At the PET-OMat-S (machine-learned potential) level, ordered TiNiGe₀.₅Si₀.₅ (space group P2₁/m, No. 11) (biaxial ε_∥ = -1%, (010) plane) shows a strain energy per atom of 1.842 meV per atom and a half-trace of the in-plane stress tensor (compression negative) of -2.119 GPa.
According to r²SCAN+rVV10, PtRuNa₄Sb₄ (space group C2/m, No. 12) (uniaxial strain ∥ [010]: +2.25%) has a mean density of states in a window of roughly ±0.2 eV centred on E_F of 0.339 states/eV per atom, a strain energy per atom of 2.676 meV per atom and a longitudinal stress in uniaxial tension (+) or compression (−) of 1.353 GPa.
According to optB86b-vdW, 2H-tungsten ditelluride has a single-crystal elastic constant C33 of 46.46 GPa, a single-crystal elastic constant C44 of 21.10 GPa and a Voigt-Reuss-Hill Poisson ratio ν_VRH of 0.178.
At the SevenNet-l3i5+D3(BJ) (machine-learned potential) level, As₂Te₂O (space group R3m, No. 160) shows a lowest zone-centre optic mode frequency (negative when imaginary) of -326.2 cm-1.
According to DFT-PBEsol, Ru₃Mn (space group P4/mmm, No. 123) has a mean density of states in a window of roughly ±0.4 eV centred on E_F of 1.064 states/eV per atom and a largest local magnetic moment (spin contribution) of 2.453 μ_B.
According to PET-OMat-S (machine-learned potential), ordered Hf₀.₅Ti₂.₅WC₄ (space group C2/m, No. 12) has a lowest zone-centre optic mode frequency (negative when imaginary) of 69.34 cm-1.
At the DFT-r2SCAN level, ordered Sn₀.₁Ge₀.₉ (space group Imm2, No. 44) (biaxial ε_∥ = -3%, (100) plane) shows a strain energy per atom of 23.09 meV per atom and a half-trace of the in-plane stress tensor (compression negative) of -5.136 GPa.
At the vdW-DF-cx level, Zn₂Au (space group I4/mmm, No. 139) (uniaxial strain ∥ [110]: +2.25%) shows an atomic volume of 15 Å3/atom.
According to DFT-PBE, Li2NiZrO4 (space group C2/m) has a harmonic average of the effective mass of holes over crystal directions of 1.404 m0 and a largest local magnetic moment (spin contribution) of 1.515 μ_B.
At the MACE-MPA-0 (machine-learned potential) level, AuLi₂KO₂ (space group P1, No. 1) shows a Voigt–Reuss–Hill shear modulus of 12.34 GPa, a Hill-averaged Young's modulus of 32.37 GPa, a Γ-point frequency of the computational cell's topmost phonon branch of 691.6 cm-1 and a total energy with respect to the I4mm-ordered phase of 22.81 meV per atom.
According to DFT-PBE, ordered Hf₀.₂₅Zr₀.₇₅O₂ (space group I4̄2m, No. 121) (remark: doubtful) has a shortest Hf–X distance (X in the first shell) of 2.078 Å and a largest Hf–ligand distance in the first coordination shell of 2.078 Å.
At the optB86b-vdW level, ZrHfCN (space group P2/m, No. 10) shows a mean density of states in a window of roughly ±0.2 eV centred on E_F of 0.256 states/eV per atom.